Simulation summary

Crystal & Space group & Theory & Nearest neighbours (B–O) [Å] & Nearest neighbours (Al–O) [Å] & Nearest neighbours (Cd–O) [Å] \\
\hline
CdAl$_{3}$(BO$_{3}$)$_{4}$ & R32 & DFT-r2SCAN & 1.36 & 1.86 & 2.35 \\